Computed values

Calculations on Na4SrCS (space group P-6m2) with LAK (remark: doubtful: it includes the strain energy of another functional's geometry) yield a formation energy of 0.0 eV per atom.
Calculations on In4P3As (space group Cm, no. 8) with PBEsol (remark: doubtful: the gap is so narrow that the bands may be inverted) yield an electron effective mass of 0.03 electron masses.
Calculations on PdPt3SiGe3 (space group Pm) (-0.8% biaxial strain in the (010) plane) with PBEsol yield a density of states within about 0.2 eV of the Fermi level of 0.242 states/eV per atom, an energy relative to the unstrained cell of 1.266 meV/atom and a mean in-plane stress, positive in tension of -1.524 GPa.
Calculations on Hf3SnO8 (space group P-4m2, no. 115) with LDA yield a formation energy of -3.5 eV per atom.
With PBEsol, we obtain for In7N2P3As2 (space group Imm2, no. 44) a density of 5.576 g/cm³, a mean distance to the nearest neighbour of 2.420 Å, a lattice constant a of 4.029 Å, a lattice constant b of 4.032 Å, a lattice constant c of 39.40 Å and a mean distance from the In site to its first shell of neighbours of 2.426 Å.
With GFN1-xTB (tight binding), we obtain for Ti2SnMoS8 (space group C2/m, no. 12) a density of states within about 0.4 eV of the Fermi level of 0.602 states/eV per atom, a shear modulus (Hill average) of 22.22 GPa and a Young's modulus (Hill average) of 54.26 GPa.
With PBE, we obtain for Cs2TlBiBr6 (space group Fm-3m) (-2.4% biaxial strain in the (001) plane) a density of 4.533 g/cm³, a mean distance to the nearest neighbour of 3.140 Å, a shortest distance from Br to its first shell of neighbours of 2.842 Å, a longest distance from Br to its first shell of neighbours of 3.203 Å and a strain normal to the (001) plane of 0.717 %.
Calculations on GaAlSb2 (space group Cm, no. 8) with r2SCAN yield a density of states within about 0.2 eV of the Fermi level of 0.362 states/eV per atom and a mean Fermi velocity of 9.756 10⁵ m/s.
With PET-OMat-S (machine-learned potential), we obtain for CuNiSe2 (space group P3m1, no. 156) (-1% (0001) biaxial strain) an energy relative to the unstrained cell of 1.711 meV/atom and a mean in-plane stress, positive in tension of -1.453 GPa.
With r2SCAN, we obtain for CaGa2 (space group I4_1/amd, no. 141) a calculated band gap of 0.0 eV.
With PBE, we obtain for Ag2PdSn (space group Pm) (-0.8% uniaxial strain along [100]) a density of states within about 0.2 eV of the Fermi level of 0.382 states/eV per atom, an energy relative to the unstrained cell of 0.231 meV/atom and a uniaxial stress, positive in tension of -0.451 GPa.
With LDA, we obtain for Ba2PdO3 (space group Immm) (+3% biaxial strain in the (001) plane, other dimensions held) a calculated band gap of 0.0 eV.